First-principles data

Q: What does r2SCAN give for ReB2-type WB2 (P63/mmc)?
A: The W-site V_zz is -25.1 ×10²¹ V/m², the W quadrupolar asymmetry parameter η_Q is 0.00, the B-site V_zz is -0.52 ×10²¹ V/m², the B quadrupolar asymmetry parameter η_Q is 0.00, the absolute value of the nuclear quadrupole coupling constant of boron is 0.515 MHz and the highest-frequency B NQR line is 0.258 MHz.

Q: What does r2SCAN give for YCo3H2 (R-3m)?
A: The average Bader charge of Y is 1.70 e, the average Bader charge of Co is -0.24 e and the average Bader charge of H is -0.49 e.

Task: estimate the r²SCAN+U result for nickel phosphate (P-1).
Answer: stiffness matrix element C11 167 GPa, stiffness matrix element C12 76.6 GPa, stiffness matrix element C13 71.9 GPa, stiffness matrix element C22 114 GPa, stiffness matrix element C23 72.9 GPa and stiffness matrix element C33 227 GPa

Task: estimate the r2SCAN result for WScAcO6 (P-31c).
Answer: formation energy -3.25 eV atom⁻¹

Q: What does r2SCAN give for InAgNi4 (F-43m)?
A: The mean Bader atomic volume of nickel is 11.9 Å³, the mean Bader atomic volume of silver is 15.9 Å³ and the mean Bader atomic volume of indium is 15.3 Å³.

Task: estimate the r2SCAN result for PdIr2Y3 (Cmmm).
Answer: hyperbolic window width 0.00 eV and average interband contribution to Im(ε) in the 800–2500 nm range 37

Q: What does r²SCAN+rVV10 give for RbKAgAs (P21/m)?
A: The m_h* at 5° from [101] is 3.1 m0, the m_h* along b is 3.5 m0 and the m_h* at 8° from [10−1] is 8.4 m0.

Task: estimate the r2SCAN result for Ga3Ba3Si (Imm2).
Answer: mean Bader atomic volume of barium 32.1 Å³, mean Bader atomic volume of gallium 32.7 Å³ and mean Bader atomic volume of silicon 29.3 Å³